DFT results

| Compound | Space group | System | Theory | Remark | Result |
|---|---|---|---|---|---|
| V2GaC | P63/mmc | (0001) biaxial strain, ε = +3% | r²SCAN+SOC | - | average DOS within approximately ±0.2 eV of the Fermi level 0.590 states/eV per atom; strain energy per atom 20.56 meV/atom; mean in-plane normal stress in the tension-positive convention 8.870 GPa |
| RuRh3Pt4 | P4/mmm | - | r²SCAN | - | average volume per atom 14.7 A^3/atom |
| Ca4Sn6AlZn | P1 | - | optB86b-vdW | doubtful: it includes the strain energy of another functional's geometry | ΔH_f -0.47 eV/atom |
| Cu3Sc3SiSe8 | P-4 | -3.6% biaxial strain in the (001) plane, other dimensions held | GGA-PBEsol | - | lowest zone-center optical phonon frequency (negative if imaginary) -38.31 cm-1 |
| SnSi3O8 | P-4 | - | SevenNet-l3i5+D3(BJ) (machine-learned potential) | doubtful: the cell is unstable against strain in DFT | G_VRH 11.96 GPa; aggregate Young's modulus Y (VRH) 30.55 GPa; C11 57.33 GPa; C12 -17.90 GPa; C13 20.10 GPa; C33 75.14 GPa |
| CsInBr2 | R-3m | - | r²SCAN+rVV10+SOC | - | average volume per atom 40.9 A^3/atom |
| ReRh2 | Cmcm | at 2.5 GPa | GGA-PBEsol | without LO-TO splitting | highest optical phonon frequency at Γ 268 cm-1 |
| MgAu2SnSe3Te | Cm | - | r²SCAN | doubtful: the gap is so narrow that the bands may be crossed or inverted | calculated E_g^dir 0.102 eV |
| SrNiF6 | R-3m | -4.5% biaxial strain in the (11-20) plane, other dimensions held | GGA-PBEsol | - | static dielectric constant κ 8.6 |
| BaCuAlSi2 | I-4m2 | - | HSE | - | average DOS within approximately ±0.2 eV of the Fermi level 0.166 states/eV per atom |
| ordered Mg0.2Zn0.8S | R3m | - | PET-OMAD-S+D3(BJ) (machine-learned potential) | - | C44 22.31 GPa; ν (Hill average) 0.336; polycrystalline P-wave velocity 5.434 km/s; speed of sound (shear waves, polycrystal) 2.699 km/s; Debye temperature (elastic) 336.3 K |
| TiIr2 | Cmmm | - | r²SCAN+rVV10 | - | average volume per atom 14.4 A^3/atom |